1. pristine AlN(101̄0), ordered monolayer of the phosphonic acid C12H11O3P (R-PO(OH)2 → RPO3H* + H*, R = biphenyl-4-yl, H* on a surface anion): rev-vdW-DF2 (remark: not checked against measurements; a small difference, which magnifies errors; at one density or more, protons moved, so the layer isn't quite the equation's product) grafting energy per additional molecule between grafting densities of 2.59 and 3.24 nm⁻² (negative = favourable) -8.0 eV